Mg2Pd2Zn (space group Immm) by r2SCAN meta-GGA => Pd 4d contribution to N(E_F) in states per eV per Pd atom 0.10, Zn 3d contribution to N(E_F) in states per eV per Zn atom 0.007
FeRh2Pt8 (space group C2/m) by r2SCAN meta-GGA => d(log moment)/d(log volume) 2.14, B 253 GPa
Sm3Os2O10 (space group P-1) by r2SCAN meta-GGA => atomic volume 12 Å³ per atom
Sr4Nb2O9 (space group P6_3/m) by r2SCAN with spin–orbit coupling => energy separation of the spin-split valence bands 0.00 meV, valence-band spin-splitting coefficient α 0.00 eV Å, spin-splitting energy ΔE (CB) 0.00 meV, conduction-band spin-splitting coefficient α 0.00 eV Å